Q: What does TASK give for rhombohedral SrLaPSe in R3m, no. 160?
A: The effective mass of electrons is 0.43 m_e.